DFT results

r2SCAN gives an O atom (bonded to 1 In, 1 Ga and 2 Zn; to 1 In and 3 Zn without the defect; 3.86 Å from the defect) at an O vacancy (charge +2; the missing O was bonded to 2 In, 1 Ga and 1 Zn; nearest metals Ga at 2.1 Å, In at 2.4 Å, Zn at 2.6 Å, In at 2.8 Å and Zn at 3.2 Å) in a-InGaZnO4 (remark: not checked against measurements; a learned potential made the glass; includes a lasting rearrangement of the glass; without the cell's charged background, about 0.2 eV higher per unit of positive charge; with the core hole its sign may differ) an O 1s binding energy shift in the initial-state approximation, relative to the O mean in the pristine film of -0.13 eV and an initial-state contribution to the O 1s binding energy shift, referenced to the same atom with no defect present of 0.09 eV.